Within r2SCAN, Ga substituting for Si (8-fold site) in BaPd6Si4 (space group P-6m2) (1 in 12) is found to have an electronic DOS in a window of about ±0.4 eV centered on the Fermi energy of 0.382 states/eV per atom.
Ta4CrMo5C4N6 (space group P3m1) (far pair) was studied in r2SCAN, where its electronic DOS in a window of about ±0.4 eV centered on the Fermi energy equals 0.249 states/eV per atom.
A Bi_V center (site 1 of 3) in HfV3O8 (space group Pmmm, #47) (substituted fraction x = 1/9) was studied in r2SCAN+rVV10, where its electronic DOS in a window of about ±0.4 eV centered on the Fermi energy equals 0.280 states/eV per atom, its spin polarization ratio near the Fermi energy equals 97.13 %, its total spin magnetic moment of the cell equals 7 Bohr magnetons and its largest atomic spin magnetic moment equals 1.069 Bohr magnetons.
Within r2SCAN, ZrPtGe (space group Pnma, #62) (remark: doubtful: the average over energy may be far from the value at the Fermi level itself, and can even change the other way) is found to have an electronic DOS in a window of about ±0.4 eV centered on the Fermi energy of 0.244 states/eV per atom.
A neutral S vacancy (site 6 of 7) in ZrMo3S7Te (space group P3m1) (36-atom cell) was studied in vdW-DF2, where its electronic DOS in a window of about ±0.4 eV centered on the Fermi energy equals 0.298 states/eV per atom.
A v_Ti^0 center in TiRuAl5 (space group P4/mmm, #123) (simulation box of 28 atoms) was studied in LDA, where its electronic DOS in a window of about ±0.4 eV centered on the Fermi energy equals 0.400 states/eV per atom.
A v_Sn^0 center (9-fold site) in Y3NiSn5 (space group P31m, #157) (simulation box of 27 atoms) was studied in GAM, where its electronic DOS in a window of about ±0.4 eV centered on the Fermi energy equals 0.604 states/eV per atom.
Within HSE06, La8SnSb3Te4 (space group R-3m, #166) is found to have an electronic DOS in a window of about ±0.4 eV centered on the Fermi energy of 0.322 states/eV per atom.
Within HSE06, an O_i^0 center in Rh3PtGa2 (space group P2/m, #10) (simulation box of 24 atoms) is found to have an electronic DOS in a window of about ±0.4 eV centered on the Fermi energy of 0.467 states/eV per atom.
Within SOGGA, a Mn_V center (12-fold site) in LaVOSe2 (space group C2/m, #12) (substituted fraction x = 1/6) is found to have an electronic DOS in a window of about ±0.4 eV centered on the Fermi energy of 0.560 states/eV per atom, a spin polarization ratio near the Fermi energy of 90.68 %, a total spin magnetic moment of the cell of 14.12 Bohr magnetons and a largest atomic spin magnetic moment of 3.812 Bohr magnetons.
Within r2SCAN, a v_Zn^0 center (14-fold site) in MgCu3Zn9 (space group P-1, #2) (simulation box of 26 atoms) is found to have an electronic DOS in a window of about ±0.4 eV centered on the Fermi energy of 0.214 states/eV per atom.
Within rev-vdW-DF2, a v_Zn^0 center in BaZnAl3 (space group I4mm, #107) (simulation box of 45 atoms) is found to have an electronic DOS in a window of about ±0.4 eV centered on the Fermi energy of 0.370 states/eV per atom.
Ge substituting for Pt in Pt2In3 (space group P-3m1) (1 in 12) was studied in r2SCAN, where its electronic DOS in a window of about ±0.4 eV centered on the Fermi energy equals 0.275 states/eV per atom.
Within r2SCAN, Ti2VSi2Ge (space group Cmmm, #65) is found to have an electronic DOS in a window of about ±0.4 eV centered on the Fermi energy of 0.607 states/eV per atom.
Fe substituting for Cr in A15 Cr3Rh (space group Pm-3n) (1 in 24) was studied in PBEsol (remark: doubtful), where its electronic DOS in a window of about ±0.4 eV centered on the Fermi energy equals 1.366 states/eV per atom, its spin polarization ratio near the Fermi energy equals -2.56 %, its total spin magnetic moment of the cell equals 0.360 Bohr magnetons and its largest atomic spin magnetic moment equals 1.470 Bohr magnetons.
Within r2SCAN, a N_i^0 center in Sr5Ge2Si (space group I4/mcm, #140) (simulation box of 32 atoms) is found to have an electronic DOS in a window of about ±0.4 eV centered on the Fermi energy of 0.572 states/eV per atom.
A v_Sn^0 center in Ti6PdSn (space group Pm-3, #200) (simulation box of 32 atoms) was studied in r2SCAN+rVV10, where its electronic DOS in a window of about ±0.4 eV centered on the Fermi energy equals 1.198 states/eV per atom.
Within HSE06, monoclinic Nb6C5 (space group C2/m) is found to have an electronic DOS in a window of about ±0.4 eV centered on the Fermi energy of 0.284 states/eV per atom.
A v_S^0 center in spinel nickel cobalt sulfide (simulation box of 28 atoms) was studied in PBEsol, where its electronic DOS in a window of about ±0.4 eV centered on the Fermi energy equals 0.627 states/eV per atom.
Within r2SCAN+SOC, a Ge_Ti center in C11b Ti2Pd (substituted fraction x = 1/18) is found to have an electronic DOS in a window of about ±0.4 eV centered on the Fermi energy of 0.736 states/eV per atom.
Within r2SCAN, TaIr (space group I41/amd) is found to have an electronic DOS in a window of about ±0.4 eV centered on the Fermi energy of 0.520 states/eV per atom.
paramontroseite VO2 (space group Pnma) was studied in rev-vdW-DF2, where its electronic DOS in a window of about ±0.4 eV centered on the Fermi energy equals 0.534 states/eV per atom, its spin polarization ratio near the Fermi energy equals 85.91 % and its largest atomic spin magnetic moment equals 1.010 Bohr magnetons.
A S_N center (site 1 of 2) in Sc4GaN3 (space group P6_3/mmc, #194) (4.17% S-doped) was studied in r2SCAN+SOC, where its electronic DOS in a window of about ±0.4 eV centered on the Fermi energy equals 0.218 states/eV per atom.
Within PBEsol, AuSn2Sb (space group R3m, #160) (remark: doubtful) is found to have an electronic DOS in a window of about ±0.4 eV centered on the Fermi energy of 0.525 states/eV per atom.